Calculated properties

At the r²SCAN+rVV10 level, the (0001) face of Co2Pt3Ni [No. 164] (12.9 Å film) shows a work function of 4.9 eV.
According to vdW-DF2, the (110) face of TiVCrMn [No. 99] (6.1 Å film) (remark: doubtful: the cells may be in different spin or electronic states, so their differences needn't come from the stated change) has a density of states within about 0.2 eV of the Fermi level of 1.213 states/eV per atom.
At the r2SCAN meta-GGA level, a Sn substitutional on Ge (Sn_Ge) (site 3 of 6) in Ge6Si3C [No. 8] (1 in 18) shows a substitution energy of 0.7 eV.
At the TM level, a thin (001)-oriented layer of TaSn (about 11 Å thick, with Ge for the outermost Sn) shows a work function of 4.1 eV.
At the r²SCAN+SOC level, a neutral Ag-site vacancy (V_Ag) in Au5AgSb [No. 123] (28-atom cell) shows a density of states within about 0.4 eV of the Fermi level of 0.368 states/eV per atom.
At the PET-OMAD-S (machine-learned potential) level, the (110) face of LaN2 [No. 225] (4.1 Å film) shows a surface energy of -2.2 J/m².
According to HSE06@PBE, the (110) surface of cubic BAs [F-43m] (16.9 Å film) has an electron affinity of 4.4 eV.
At the HSE06 hybrid DFT level, Sr2MgZn [No. 123] shows a density of states within about 0.2 eV of the Fermi level of 0.672 states/eV per atom and a mean Fermi velocity of 5.062 10⁵ m/s.
At the BEEF-vdW level, a neutral Rh-site vacancy (V_Rh) (site 2 of 3) in Ca2Rh4InSb3 [No. 115] (30-atom cell, from the pure elements) (remark: doubtful: it includes the strain energy of another functional's geometry) shows a formation energy of 0.9 eV.
According to DFT-LDA, the (100) face of Rb2NiCl5 [No. 107] (14.1 Å film) (remark: doubtful: it includes the strain energy of another functional's geometry) has a surface energy of 0.2 J/m².
According to EV93, CaVAs2O8 [C2/m] has an electron effective mass of 2.81 electron masses.
According to GGA-PBEsol, a neutral Ti-on-Ru antisite in Ba2TiRuO6 [P4/mmm] (40-atom cell) has a density of states within about 0.4 eV of the Fermi level of 0.342 states/eV per atom.